DFT results

AlMn<sub>2</sub>Si(110) slab (P4/mmm), 6.1 Å thick film by PET-OMat-S (machine-learned potential) → specific surface energy 1.6 J/m²
AlCo<sub>2</sub>SbTa<sub>2</sub>(110) slab (I-42d), 8.2 Å thick film by optPBE-vdW (remark: doubtful: it includes the strain energy of another functional's geometry) → specific surface energy 2.3 J/m²
Se<sub>4</sub>Zr<sub>5</sub>(001) slab (I4/m), 7.2 Å thick film by DFT-PBEsol → specific surface energy 1.4 J/m²
MnAuAg (I4mm), (110) surface, 9.4 Å film by DFT (LDA) (remark: doubtful: it includes the strain energy of another functional's geometry) → specific surface energy 1.7 J/m²
AuCoK<sub>2</sub>O<sub>4</sub>(010) slab (Amm2), 11.1 Å thick film by r²SCAN+rVV10 (remark: doubtful: it includes the strain energy of another functional's geometry) → specific surface energy 0.3 J/m²
In<sub>3</sub>Mg<sub>4</sub>(0001) slab (P6<sub>3</sub>/m), 7.9 Å thick film by PET-OMat-S (machine-learned potential) → specific surface energy 0.4 J/m²
GeOSr<sub>3</sub>(001) slab (Pnma), 10.6 Å thick film by MACE-MPA-0 (machine-learned potential) → specific surface energy 0.5 J/m²
As<sub>2</sub>CuY<sub>2</sub>(11-20) slab (P6<sub>3</sub>/mmc), 4.1 Å thick film by DFT-HSE06 (remark: doubtful: it includes the strain energy of another functional's geometry) → specific surface energy 1.2 J/m²
Bi<sub>2</sub>LaY(11-20) slab (R-3m), 11.3 Å thick film by DFT-r2SCAN → specific surface energy 1.0 J/m²
Ag<sub>3</sub>AuIn(11-20) slab (R3m), 5.9 Å thick film by DFT-r2SCAN → specific surface energy 0.8 J/m²
Ca<sub>5</sub>Pd<sub>4</sub>Rh(110) slab (P4/mmm), 5.0 Å thick film by DFT-PBEsol → specific surface energy 0.8 J/m²
Al<sub>2</sub>CuPt<sub>2</sub>Ti(110) slab (P2/m), 7.5 Å thick film by HSEsol (remark: doubtful: it includes the strain energy of another functional's geometry) → specific surface energy 1.3 J/m²
I<sub>5</sub>LiNa<sub>4</sub>(001) slab (Immm), 11.2 Å thick film by PET-MAD-S 1.6 (machine-learned potential) → specific surface energy 0.2 J/m²
AlLaO<sub>3</sub>(010) slab (C2/c), 9.8 Å thick film by TM (remark: doubtful: it includes the strain energy of another functional's geometry) → specific surface energy 1.2 J/m²
AlB<sub>2</sub>GaP<sub>4</sub>(010) slab (Cm), 3.5 Å thick film by DFT-PBEsol → specific surface energy 0.8 J/m²
S<sub>3</sub>SrY<sub>2</sub>(11-20) slab (P-3m1), 4.0 Å thick film by DFT-HSE06 (remark: doubtful: it includes the strain energy of another functional's geometry) → specific surface energy 0.9 J/m²
InOSc(10-11) slab (R-3m), 5.9 Å thick film by DFT-PBEsol → specific surface energy 0.8 J/m²
Cu<sub>5</sub>Mg<sub>4</sub>Zn(110) slab (P4/mmm), 6.5 Å thick film by DFT-PBEsol → specific surface energy 1.1 J/m²
Mo<sub>4</sub>Ta<sub>5</sub>W(110) slab (P4/mmm), 6.8 Å thick film by HISS (remark: doubtful: it includes the strain energy of another functional's geometry) → specific surface energy 3.3 J/m²
PdPt<sub>2</sub>Ti<sub>2</sub>(100) slab (P4/mbm), 10.9 Å thick film by DFT-PBEsol → specific surface energy 2.3 J/m²
CaScTaIr2 (I-4m2), (100) surface, 8.7 Å film by DFT-HSE06 (remark: doubtful: it includes the strain energy of another functional's geometry) → specific surface energy 1.6 J/m²
Cd3Hg2STe4 (P1), (010) surface, 9.0 Å film by Stillinger-Weber (force field) → specific surface energy 0.5 J/m²
AsCaPt(11-20) slab (P-6m2), 6.3 Å thick film by DFT-PBEsol → specific surface energy 1.2 J/m²
CaZnGa3 (I4mm), (100) surface, 6.2 Å film by r²SCAN+SOC → specific surface energy 0.9 J/m²
Br<sub>3</sub>CsNi(11-20) slab (P6<sub>3</sub>/mmc), 11.1 Å thick film by DFT-r2SCAN → specific surface energy 0.2 J/m²
Mo<sub>3</sub>V<sub>3</sub>W<sub>2</sub>(010) slab (Immm), 10.9 Å thick film by DFT-r2SCAN → specific surface energy 3.1 J/m²
BCo<sub>6</sub>Ti<sub>2</sub>(111) slab (Fm-3m), 16.7 Å thick film by DFT-r2SCAN (remark: doubtful) → specific surface energy 2.7 J/m²
CuPd<sub>4</sub>Sn(010) slab (C2/m), 4.3 Å thick film by AM05 (remark: doubtful: it includes the strain energy of another functional's geometry) → specific surface energy 1.8 J/m²
BaCu(11-20) slab (R-3m), 6.6 Å thick film by rev-vdW-DF2 (remark: doubtful: it includes the strain energy of another functional's geometry) → specific surface energy 0.6 J/m²
KO<sub>2</sub>Sc(11-20) slab (P6<sub>3</sub>/mmc), 8.0 Å thick film by MACE-MPA-0 (machine-learned potential) → specific surface energy 0.9 J/m²
CrF<sub>6</sub>InSc(100) slab (C2), 11.6 Å thick film by PBEsol+U (remark: doubtful: it includes the strain energy of another functional's geometry) → specific surface energy 0.5 J/m²
Ag<sub>2</sub>CuMg(100) slab (I4/mmm), 8.0 Å thick film by DFT-PBEsol → specific surface energy 1.2 J/m²